| Formula | Functional | Remark | Longest molybdenum-oxygen bond length in the adsorbate [angstrom] | Intra-adsorbate O–H bond length [angstrom] |
|---|---|---|---|---|
| adsorbed MoO(OH)Cl2 on silicon-terminated MoSi2(10-11) (hexagonal polymorph) | rev-vdW-DF2 | some starts fell apart, so it may be short-lived | 2.19 | 0.98 |